Computed values

[MN15-L] NbMoPt6 (P4/mmm): net magnetization = 0.40 Bohr magnetons per atom